Calculated properties

HfO2 (Pca21), W on Hf's site, in the growth that favours it most, with chemical potentials relative to the elements of 0 eV for W and -5.04 eV for Hf by r²SCAN with HSE06 band edges (remark: not checked against measurements) → defect formation energy of the -4 charge state for EF at the valence band edge 21.05 eV, defect formation energy at mid-gap 0.81 eV
rhombohedral Bi2Te3, Cl(i) center, in the growth that favours it most, with chemical potentials relative to the elements of -1.47 eV for Cl by r²SCAN+rVV10 with HSE06 band edges (remark: a lower state may be missing; not converged with the cell's size; not checked against measurements) → defect formation energy of the +1 charge state for EF at the valence band edge 1.56 eV, defect formation energy of the 0 charge state for EF at the valence band edge 2.28 eV, defect formation energy of the -1 charge state for EF at the valence band edge 2.32 eV, defect formation energy at mid-gap 1.90 eV
2H-MoS2 (P63/mmc), Ce on Mo's site, with the pure elements as reservoirs by hybrid DFT (HSE06) (remark: not converged with the cell's size; a lower state may be missing; a hybrid suits this metal reservoir poorly; not checked against measurements) → defect formation energy of the 0 charge state for EF at the valence band edge 0.59 eV
c-BN, Li(i) center, in the growth that favours it most, with chemical potentials relative to the elements of -0.26 eV for Li by r²SCAN with HSE06 band edges (remark: a lower state may be missing; not checked against measurements) → defect formation energy of the +1 charge state for EF at the valence band edge 1.83 eV, defect formation energy at mid-gap 4.73 eV